Computed values

GeTe, film with its surfaces parallel to the (11-20) planes, ~8 Å thick, outermost Ge replaced by Cd | PBE | conduction band minimum below the vacuum level: 4.38 eV
GaAl5N6 (space group P31m), (10-10) surface, 9.4 Å film | LDA | conduction band minimum below the vacuum level: 3.32 eV